First-principles data

compound	space group	functional	average electron effective mass [m_0]
AgMn2PaO6	R3	r2SCAN+U	2.10
Cd2Fe3O8	No. 5	r2SCAN+U	2.30
Ba6N3Br2Cl	C2/m	r2SCAN+rVV10	0.57
LaYH2Cl4	P-6m2	r2SCAN+rVV10	5.10
CaCu2O4	No. 141	r2SCAN meta-GGA	1.30
GdKMgTe3	No. 63	r2SCAN+rVV10	24.00
KAlAs2O7	P-1	r2SCAN meta-GGA	0.52
F4Fe	No. 19	r2SCAN+U	10.00
C18H15BrNO3P	P-1	r2SCAN+rVV10	6.80
AgO4RbS	No. 159	r2SCAN meta-GGA	0.59
C10H5F4MnO2	P-1	r2SCAN+rVV10	4.30
Li2SeI6	R-3	r2SCAN+rVV10	1.80
Tl2TeI2Cl4	I4/m	r2SCAN+rVV10	0.82
K3N11P6	No. 213	r2SCAN meta-GGA	0.68
Na5PuO6	C2/m	r2SCAN meta-GGA	11.00
Ca2MnO6Pt	No. 12	r2SCAN+U	1.30